DFT results

HSE06 (partly with r²SCAN force constants) + T-matrix and Boltzmann transport run on rutile GeO2 [P42/mnm], vacancy on O's site, neutral, 1e20 defects/cm³, averaged over directions (remark: the same calculation in r2SCAN missed its lab check; a lower structure may have been missed; this charge state may not be the stable one) finished: phonon thermal conductivity at 200 K = 55.3 W/m·K, phonon thermal conductivity at 400 K = 28.0 W/m·K, phonon thermal conductivity at 600 K = 19.1 W/m·K
r²SCAN + T-matrix and Boltzmann transport run on wurtzite InN [P63mc], La incorporated on the In sublattice (La_In), neutral defects, 1 × 10²⁰ cm⁻³, directionally averaged (remark: this method missed its lab check) finished: phonon thermal conductivity at 200 K = 94.2 W/m·K, phonon thermal conductivity at 400 K = 52.3 W/m·K, phonon thermal conductivity at 600 K = 35.2 W/m·K
PBEsol (partly with r²SCAN force constants) + T-matrix and Boltzmann transport run on α-Al2O3, H incorporated on the O sublattice (H_O), q = -2, S = 1/2, H displaced into an interstitial-vacancy-like configuration, defect density 1e20 cm⁻³, without electron-phonon scattering, isotropic average (remark: the same calculation in r2SCAN missed its lab check on dopants that give free carriers; the defect's scattering is probably a little low; leaves out scattering by the defect's spin or reorientation) finished: phonon thermal conductivity at 200 K = 33.6 W/m·K, phonon thermal conductivity at 400 K = 17.9 W/m·K, phonon thermal conductivity at 600 K = 12.7 W/m·K
r²SCAN + T-matrix and Boltzmann transport run on zinc-blende InP [F-43m], W on In's site, neutral, 1 unpaired electron, 1e20 defects/cm³ (remark: this method missed its lab check; leaves out scattering by the defect's spin or reorientation; sensitive to a small gap between the defect's levels) finished: phonon thermal conductivity at 200 K = 44.4 W/m·K, phonon thermal conductivity at 400 K = 24.4 W/m·K, phonon thermal conductivity at 600 K = 16.4 W/m·K
HSE06 (partly with r²SCAN force constants) + T-matrix and Boltzmann transport run on ZnInGaO4 [R3m], Sr on Ga's site, ordered model, charge -1, no free-carrier scattering, 1e20 defects/cm³, averaged over directions (remark: the same calculation in r2SCAN missed its lab check on dopants that give free carriers; the defect's scattering is probably a little low; the real, disordered material conducts heat much less well) finished: phonon thermal conductivity at 200 K = 30.3 W/m·K, phonon thermal conductivity at 400 K = 14.0 W/m·K, phonon thermal conductivity at 600 K = 9.25 W/m·K
PBEsol (partly with r²SCAN force constants) + T-matrix and Boltzmann transport run on 4H-SiC [P63mc], Ir on C's site, 4H polytype, quasi-cubic (k) C site, charge -1, Ir relaxed off the site, no free-carrier scattering, 1e20 defects/cm³, averaged over directions (remark: the same calculation in r2SCAN missed its lab check on dopants that give free carriers; the defect's scattering is probably a little low; from a small supercell, whose images affect the defect strongly) finished: phonon thermal conductivity at 200 K = 139 W/m·K, phonon thermal conductivity at 400 K = 86.9 W/m·K, phonon thermal conductivity at 600 K = 66.3 W/m·K
HSE06 (partly with r²SCAN force constants) + T-matrix and Boltzmann transport run on wurtzite ZnO [P63mc], Pb on Zn's site, neutral, 1e20 defects/cm³, averaged over directions (remark: the same calculation in r2SCAN missed its lab check) finished: phonon thermal conductivity at 200 K = 36.9 W/m·K, phonon thermal conductivity at 400 K = 21.1 W/m·K, phonon thermal conductivity at 600 K = 14.5 W/m·K
PBEsol (partly with r²SCAN force constants) + T-matrix and Boltzmann transport run on alpha-GaN, Fe interstitial defect (Fe_i), q = +2, S = 4/2, n_def = 1×10²⁰ cm⁻³, without phonon–carrier scattering, orientational average (remark: the same calculation in r2SCAN missed its lab check on dopants that give free carriers; the defect's scattering is probably a little low; leaves out scattering by the defect's spin or reorientation) finished: phonon thermal conductivity at 200 K = 132 W/m·K, phonon thermal conductivity at 400 K = 70.7 W/m·K, phonon thermal conductivity at 600 K = 51.2 W/m·K
PBEsol (partly with r²SCAN force constants) + T-matrix and Boltzmann transport run on beta-Ga2O3 [C2/m], Bi on Ga's site, octahedral Ga site, neutral, 1e20 defects/cm³, averaged over directions (remark: the same calculation in r2SCAN missed its lab check) finished: phonon thermal conductivity at 200 K = 15.4 W/m·K, phonon thermal conductivity at 400 K = 8.68 W/m·K, phonon thermal conductivity at 600 K = 6.19 W/m·K
HSE06 (partly with r²SCAN force constants) + T-matrix and Boltzmann transport run on rocksalt MgO, Zn interstitial defect (Zn_i), neutral point defects, number density 1·10²⁰ cm⁻³ (remark: the same calculation in r2SCAN missed its lab check) finished: phonon thermal conductivity at 200 K = 39.8 W/m·K, phonon thermal conductivity at 400 K = 24.4 W/m·K, phonon thermal conductivity at 600 K = 17.4 W/m·K
r²SCAN + T-matrix and Boltzmann transport run on zincblende GeSi, Cd incorporated on the Si sublattice (Cd_Si), ordered approximant, net defect charge -2 e, 1×10²⁶ defects/m³, e-ph scattering omitted (remark: this method missed its lab check on dopants that give free carriers; the real, disordered material conducts heat much less well) finished: phonon thermal conductivity at 200 K = 55.6 W/m·K, phonon thermal conductivity at 400 K = 33.1 W/m·K, phonon thermal conductivity at 600 K = 25.2 W/m·K
PBEsol (partly with r²SCAN force constants) + T-matrix and Boltzmann transport run on BN [F-43m], H on N's site, neutral, H relaxed off the site, 1e20 defects/cm³ (remark: the same calculation in r2SCAN missed its lab check; from a small supercell, whose images affect the defect strongly; rough, as a distortion around the defect is nearly unstable) finished: phonon thermal conductivity at 200 K = 430 W/m·K, phonon thermal conductivity at 400 K = 241 W/m·K, phonon thermal conductivity at 600 K = 212 W/m·K